Q: What does DFT-r2SCAN give for Ag5MgSr (I-4m2)?
A: The density ρ is 7.47 g/cm3, the signed distance to the hull of all other phases (positive above) is 7 meV/atom, the cohesive energy is 2.75 eV per atom and the density of states at the Fermi energy is 0.34 per eV per atom.

Q: What does r2SCAN+rVV10 give for GaCsS2-mC16 (C2/c)?
A: The density ρ is 3.67 g/cm3, the signed distance to the hull of all other phases (positive above) is 27 meV/atom and the cohesive energy is 3.73 eV per atom.

Task: estimate the DFT-r2SCAN result for ordered AuCd0.5Zn0.5 (P4/mmm).
Answer: density ρ 13.81 g/cm3, signed distance to the hull of all other phases (positive above) 0 meV/atom, cohesive energy 2.57 eV per atom and density of states at the Fermi energy 0.23 per eV per atom

Task: estimate the DFT-r2SCAN result for weberite-type AlZnNa2F7.
Answer: density ρ 3.45 g/cm3, signed distance to the hull of all other phases (positive above) 9 meV/atom and cohesive energy 4.44 eV per atom